| crystal | system | theory | remark | bond distance R(Ir–H) [Å] | minimum bond distance r_min(Ir–Ir) [Å] | longest Ir–Ir bond [Å] |
|---|---|---|---|---|---|---|
| p(2×2)-O/Ir(111) (0.25 ML, fcc hollow) | surface Ir atom (bonded to H and 9 Ir; 1.2 Å below the adsorbate-free surface's top heavy atom) beside intact adsorbed SiH(NMe2)3, adsorbed at an areal density of 0.98/nm² | r²SCAN+rVV10 | at best metastable, as a reacted form is lower | 1.70 | 2.72 | 2.75 |